Within LDA, UCuSb2 (P4/nmm) is found to have a magnetic moment of 0.56 μB per atom.